Si0.5Ge0.5(100)-(2×1), with one H on each dimer atom, O atom (in C5H9O2; bonded to H and C; donating an H bond to O) of reacted acetylacetone (enol) (turned into C5H9O2 (with H from the slab, on Si)), coverage 0.82 per nm² by r2SCAN on r2SCAN+rVV10 geometries (remark: one random arrangement of the alloy; other products may be lower) → Bader charge on O in the ground state -1.24 e, QTAIM charge of O in the presence of the core hole, including the hole's charge -0.74 e, adsorbate's uptake of Bader electrons in response to core ionisation (overstates the charge transfer) 0.12
3R-MoS2 [R3m], interstitial Al by HSE06 hybrid DFT (remark: a lower state may be missing; this method missed its lab check) → lowest stable charge state 0.00 e
F⁻-mediated splitting of SiH2(OH)-Ge(GeH3)3 (SiGe model cluster) at its Si–Ge bond under aqueous conditions, 3 additional explicit water molecules, 1 M etchant, associative mechanism by LC-ωPBE-D3(BJ)/SMD//B3LYP-D4 (remark: this method missed its lab check) → ΔG(separated reactants → reactant complex) at 25 °C 26.6 kJ/mol, free energy of the Si–F bond-forming transition state TS1 relative to the isolated reactants at 25 °C 57.5 kJ/mol, G_rel of the 1st intermediate (adduct, T = 25 °C, referenced to separated reactants) 38.4 kJ/mol, G(TS2) − G(separated reactants) for the Si–Ge bond-breaking step at 25 °C 48.5 kJ/mol, ΔG of the second intermediate vs. separated reactants (bond broken, new group bound to the center, 25 °C) 39.5 kJ/mol, free energy of the H-transfer transition state TS3 relative to the isolated reactants at 25 °C 44.5 kJ/mol
β-ZrF4(100) with one added ZrF4 unit, ligand transfer F* + Al(CH3)3 → CH3* + AlF(CH3)2, which hands CH3 to the added Zr atom (originally bonded to 6 F), cell area 1.54 nm² by ωB97M-V//r2SCAN+rVV10 (remark: not checked against measurements; the product has a lower form) → ΔEr from isolated reactants to desorbed products 0.89 eV, product desorption energy 2.47 eV
clean Pt(111) surface, reaction [C2H3O2]* + MoCl5 → Cl* + [C2H3O2]MoCl4* at a full inhibitor layer of acetic acid (bound by AcOH → C2H3O2* + ½ H2; 7.2 per nm²), cell footprint 1.67 nm², gas pressure set to 10 Pa by transition-state theory on rev-vdW-DF2//r2SCAN+rVV10 (remark: not checked against measurements; an unconfirmed saddle; each molecule is taken to wait as the bound ion; the adsorbed precursor is ionized, so this holds only at about one per cell; with estimated vibrations) → Arrhenius activation energy at 400 °C, relative to the adsorbed state 2.78 eV, base-10 logarithm of the unimolecular rate constant from the adsorbed state in s⁻¹ at 400 °C -8.9
reaction Rh(C2H4)2(acac)* → Rh(CH3C(O)CHC(CH2)O)(C2H4)2* + H* on Rh(111) precovered with 23.5 B per nm², 1.57 nm² cell, acac: acetylacetonate by RPBE//rev-vdW-DF2 (remark: this method puts whole depositions too far uphill; an adsorbed state may be short-lived; the surface itself rearranges; the layer rearranges into a lower form than its reference; the layer has a lower arrangement that the search missed; the search may have missed a lower arrangement of the layer) → reaction energy with each species adsorbed separately -1.66 eV
restructured surface of fluorine-containing amorphous HfO2 following exchange of 5.0 oxygen atoms per nm² for 2 F apiece, cell area 1.20 nm² by RPBE//r2SCAN+rVV10 (remark: a rebuilt layer, which a real surface needn't reach; one patch of a glass that a learned potential made) → E_vac(modified) − E_vac(unmodified), each relative to the potential deep in the slab 0.71 eV
B–Au pair (neutral atoms, isolated), lowest-energy electronic solution found, classical scattering integral over the repulsive part of the pair potential, energy as ECM by scalar-relativistic ωB97M-V (remark: not checked against measurements) → MTCS at 100 eV 2.60 Å², MTCS at 300 eV 1.56 Å², MTCS at 1000 eV 0.757 Å², MTCS at 3000 eV 0.344 Å²